DFT results

Task: estimate the r2SCAN+rVV10 result for cubic potassium hexachlorotellurate(IV) (remark: has imaginary modes; without LO-TO splitting).
Answer: highest optical phonon frequency at Γ 306 cm-1
Experimentally, K2TeCl6 (phase not stated) has a highest zone-centre phonon of 301 cm⁻¹ (Raman-active A1g Te-Cl stretch, IR and Raman).

Q: What does HSE06 with spin–orbit coupling give for p-type carriers in rhombohedral B12 Cl1 Cs3 H12 (R$\bar{3}$m, No. 166)?
A: The thermopower at 600 K for a doping level of 1e+18 cm⁻³ is 809 uV/K, the thermopower at 600 K for a doping level of 1e+19 cm⁻³ is 610 uV/K, the thermopower at 600 K for a doping level of 1e+20 cm⁻³ is 412 uV/K and the thermopower at 600 K for a doping level of 1e+21 cm⁻³ is 211 uV/K.

Q: What does HSE06 give for monoclinic K$_4$P$_2$S$_6$·4H$_2$O (P2$_1$/c, No. 14)?
A: The electronic dielectric constant is 3.12, the optical refractive index is 1.77, the birefringence is 0.027, the sub-bandgap reflectance is 0.077 and the electronic part of the polarisability (α$_{el}$) is 40.1 Å³ per formula unit.

Task: estimate the r2SCAN+rVV10 and r2SCAN result for monoclinic Hg1 Se2 Zn1 (Cm, No. 8) (remark: signs depend on the cell's orientation).
Answer: d$_{11}$ 5.2 pC/N, d$_{12}$ -2.7 pC/N, d$_{13}$ -2.7 pC/N, d$_{15}$ 5.6 pC/N, d$_{24}$ -9.2 pC/N and d$_{26}$ -4.8 pC/N

Task: estimate the r2SCAN result for SrZn2O3 (Immm).
Answer: dE_g/dT due to thermal expansion at room temperature 0.01 meV/K, zero-point lattice expansion (ZPLE) contribution to the band gap ZPR -20 meV and thermal expansion contribution to the band gap renormalization at room temperature (including zero-point expansion) -11 meV

Task: estimate the r2SCAN result for tetragonal As2 Ba1 Cu2 (I4/mmm, No. 139).
Answer: superconducting energy gap 0.97 meV, relative spread of the superconducting gap 83 %, London penetration depth λ$_L$ 68 nm, ξ 53 nm, phonon-enhanced Sommerfeld coefficient 13 mJ/(K² mol of formula units) and DOS at E$_F$ summed over both spin channels 0.52 per eV per atom

Q: What does r2SCAN give for elpasolite Rb2NaYF6 (Fm-3m)?
A: The shortest Y–F bond length is 2.16 Å, the shortest Na–F bond length is 2.25 Å and the shortest Rb–F bond length is 3.12 Å.

Q: What does r2SCAN+rVV10 give for monoclinic Al1 P1 Se1 (C2/m, No. 12)?
A: The rms vibrational amplitude of Se in the a direction at 298 K is 0.138 Å, the √⟨u_b²⟩ of Se at 298 K is 0.097 Å and the rms displacement of Se along c at 298 K is 0.143 Å.

Q: What does r2SCAN give for half-Heusler VCoGe?
A: The maximum longitudinal piezoelectric stress coefficient is 1.92 C/m2, the largest longitudinal piezoelectric modulus d is 9.3 pC/N, the largest shear piezoelectric strain coefficient is 16.2 pC/N, the unsigned hydrostatic piezo coefficient d$_h$ is 0.0 pC/N, the longitudinal g$_{max}$ is 24.5 mV m/N and the largest squared electromechanical coupling coefficient for thickness vibration is 3.0 %.

Task: estimate the r2SCAN+U and HSE06 result for CuCoP2O7 (P1) (remark: signs depend on the cell's orientation).
Answer: piezo constant e21 0.08 C/m2, piezo constant e22 0.20 C/m2, piezo constant e23 -0.09 C/m2, piezo constant e24 -0.12 C/m2, piezo constant e25 0.20 C/m2 and piezo constant e26 -0.13 C/m2

Task: estimate the r2SCAN with spin–orbit coupling result for tetragonal NdTe$_2$ (neodymium ditelluride) (P4/nmm, No. 129) (remark: The undoped crystal's own electrons and holes change the coefficient by 10 μV/K or more up to 10²⁰ per cm³ at 300 K, up to 10²¹ at 600 K and up to 10²¹ at 900 K, and the second set's often at heavier doping and lower temperature too. Those values, of which some even have their sign reversed, hang on the overlap, and on giving electrons and holes the same relaxation time. r2SCAN can close a real gap).
Answer: relaxation-time-normalized electrical conductivity of the undoped crystal parallel to the a axis at room temperature 650 ×10¹⁸ per Ω m s, relaxation-time-normalized electrical conductivity of the undoped crystal parallel to the a axis at 600 K 640 ×10¹⁸ per Ω m s, relaxation-time-normalized electrical conductivity of the undoped crystal parallel to the a axis at 900 K 640 ×10¹⁸ per Ω m s, undoped electrical conductivity over relaxation time along the c axis at room temperature 5.2 ×10¹⁸ per Ω m s, undoped electrical conductivity over relaxation time along the c axis at 600 K 5.3 ×10¹⁸ per Ω m s and undoped electrical conductivity over relaxation time along the c axis at 900 K 5.6 ×10¹⁸ per Ω m s

Task: estimate the r2SCAN with spin–orbit coupling result for electrons in GaAlSb2 (P-4m2) (remark: The undoped crystal's own electrons and holes change the coefficient by 10 μV/K or more up to 10¹⁸ per cm³ at 900 K, and the second set's often at heavier doping and lower temperature too. Those values hang on the gap, and on giving electrons and holes the same relaxation time. r2SCAN usually makes a gap too narrow. HSE06 gives these bands a gap of 0.86 eV).
Answer: maximum S²σ/τ at room temperature 7.5 ×10¹⁰ W/(m K² s), maximum S²σ/τ at 600 K 29 ×10¹⁰ W/(m K² s) and maximum S²σ/τ at 900 K 62 ×10¹⁰ W/(m K² s)

Q: What does r2SCAN give for orthorhombic Sn$_2$(PO$_4$)Cl (stannous chlorophosphate) (Ama2, No. 40)?
A: The hole–LO-phonon Fröhlich coupling α$_h$ is 3.59, the binding energy of the hole polaron is 135 meV, the m* (hole polaron) is 1.6 m₀ and the average longitudinal optical (LO) phonon energy is 36 meV.

Q: What does r2SCAN+rVV10 give for tetragonal Ba1 Mg2 Sb2 (I4/mmm, No. 139) (at 300 K)?
A: The phonon thermal conductivity is 2.3 W/(m·K), the lattice thermal conductivity without isotope scattering is 2.4 W/(m·K), the phonon thermal conductivity for a grain size of 100 nm is 1.8 W/(m·K), the thermal diffusivity of the lattice is 1.8 mm²/s, the constant-volume heat capacity is 1.29 MJ/(m³ K) and the heat-capacity-weighted anharmonic linewidth-to-frequency ratio in percent is 2.1.

Q: What does HSE06 with spin–orbit coupling give for monoclinic Ba1 O3 Sn2 (C2/c, No. 15)?
A: The carrier concentration n = p in the undoped material at 900 K is 4e+15 per cm³.

Q: What does r2SCAN+U give for orthorhombic Ca1 Mo2 O4 (Pmmn, No. 59) (at 300 K)?
A: The third-order force as a percentage of the second-order force for classical thermal displacements is 16, the four-phonon scattering as a percentage of all scattering of heat-carrying phonons is 8 and the percentage contribution of tunneling to thermal conductivity is 4.